Calculated properties

trigonal AlInCu2O4 (P-3m1, trigonal) was studied in PBEsol, where its frequency of the lowest Γ-point optical mode (negative values denote imaginary frequencies) equals 45.50 cm⁻¹.

A 2D form of ZrHfS4 (-1% biaxial strain in its plane) was studied in PBEsol, where its electron affinity χ equals 5.4 eV.

Within PBEsol, monoclinic Zn5MgS3Se3 (Pm, monoclinic) is found to have an average Zn-site bond length (4 nearest neighbors) of 2.388 angstrom.

orthorhombic Cd4PbSe5 (Imm2, orthorhombic) was studied in vdW-DF2, where its m_h* (harmonic average over directions) equals 2.417 m₀.

hexagonal Ni2AsBi (P-6m2, hexagonal) (-0.75% biaxial strain in the (0001) plane) was studied in PBEsol, where its ε_⊥ (normal to the (0001) plane) equals 1.140 %.

Within HSE06@PBE, SnSiO4 (Cmmm) is found to have a computed energy gap of 4.3 eV.

Within PBEsol, trigonal TiK2F6 (P-3m1, trigonal) is found to have a static ε_r of 10.

Within PBEsol, HfTi3O8 (P2/m) is found to have an E_f of -3.2 eV/atom.

Within PET-MAD-S 1.6 (machine-learned potential), LiNbP2 (R-3m) is found to have a frequency of the lowest Γ-point optical mode (negative values denote imaginary frequencies) of 145.1 cm⁻¹.

Within PBE, monoclinic MoW3Se5Te3 (Pm, monoclinic) (+5.4% shear strain between [010] and [001]) (remark: doubtful) is found to have an effective mass of electrons of 0.53 m₀.

tetragonal AlBiHgTe4 (I-4, tetragonal) was studied in PBEsol, where its atomic volume equals 34 A^3/atom.

orthorhombic Zn3CdS4 (Amm2, orthorhombic) was studied in PBE, where its density ρ equals 4.208 g/cc, its ⟨d_NN⟩ equals 2.381 angstrom, its a equals 3.924 angstrom, its b-axis length equals 7.874 angstrom, its c lattice constant equals 11.16 angstrom and its average S-site bond length (4 nearest neighbors) equals 2.412 angstrom.